Calculated properties

* rocksalt TaC (Fm$\bar{3}$m), +3% strain applied along the [001] axis: revPBE (remark: doubtful) elastic strain energy 20.47 meV per atom